Calculated properties

crystal  symmetry  case  method  result
NiPtBi3  No. 11  +1.5% strain along the [001] axis, no transverse cell relaxation  LDA  density of states N(E) averaged over approximately EF ± 0.2 eV 0.502 states/eV per atom
La2Pd4Al3Si  No. 115  +0.8% biaxial strain parallel to (100)  PBEsol  strain energy per atom 1.155 meV per atom; mean in-plane normal stress in the tension-positive convention 1.336 GPa
Na2MoF6  P-31m  -  r2SCAN  a-axis lattice constant 5.442 Å; lattice constant c 4.639 Å; crystallographic density Dx 3.572 g cm⁻³; avg. NN distance rNN 2.036 Å; shortest Na–X distance (X in the first shell) 2.266 Å; distance from sodium to the furthest atom in its first coordination sphere 2.266 Å
Hf2Nb2WC5  No. 160  -  PBEsol  volume 11.3 Å3/atom